Compound & Space group & Case & Functional & ⟨d(F–Cd)⟩ (defect F, 2 neighbors, 64-site cell, 1 k-point) [Å] \\
\hline
zinc-blende CdTe & F-43m & F on Te's site next to a vacancy of Cd, charge -1, Cs symmetry & RPBE at r²SCAN's lattice & 2.268 \\